First-principles data

Calculations on rocksalt NiO (on the lattice of MnO) with PBEsol yield a mean distance to the nearest neighbour of 2.171 Å and a mean distance from the Ni site to its 6 nearest neighbours of 2.171 Å.
With HSE06@PBE, we obtain for SnSi3C4 in P3m1 (+3% biaxial strain in the (0001) plane) a computed smallest direct gap of 3.514 eV.
Calculations on GaAl2P2As in Imm2 (+3% shear strain between [001] and [100]) with r2SCAN yield an energy relative to the unstrained cell of 3.903 meV/atom and a shear stress of 1.966 GPa.
Calculations on ordered Ta0.5Nb0.5P in Pmm2 with PBEsol yield a volume of 15.5 Å³/atom.
Calculations on tetragonal WO3 in P4/nmm (+3% uniaxial strain along [110]) with PBE yield a computed band gap of 0.54 eV. Experimentally, unstrained WO3 (monoclinic, P21/c) has a band gap of 2.8 eV.
With PBE, we obtain for rock-salt HfC in Fm-3m (+2% uniaxial strain along [001], other dimensions held) a density of states within about 0.2 eV of the Fermi level of 0.143 states/eV per atom, an energy relative to the unstrained cell of 7.429 meV/atom and a uniaxial stress, positive in tension of 9.174 GPa.
With optB88-vdW, we obtain for Re1 Si1 Ti1 in P-62m a density of states within about 0.2 eV of the Fermi level of 0.246 states/eV per atom.
Calculations on ScAl3O6 in R3 with PBE yield a density of 3.889 g/cm³, a mean distance to the nearest neighbour of 1.900 Å, a lattice constant a of 4.956 Å, a lattice constant c of 13.36 Å and a mean distance from the Sc site to its 6 nearest neighbours of 2.121 Å.